DFT results

a-InGaZnO$_4$ at a low density of 5.24 g/cm³, O atom (bonded to 4 In; 3.40 Å from the defect) at an O vacancy (charge +2; the missing O was bonded to 1 In, 1 Ga and 1 Zn; nearest metals In at 2.6 Å, Zn at 2.9 Å and Zn at 3.4 Å)
functional: r²SCAN
remark: such values missed their lab check; a learned potential made the glass; includes a lasting rearrangement of the glass
C_Q(¹⁷O): -3.71 MHz
electric-field-gradient (EFG) asymmetry η: 0.64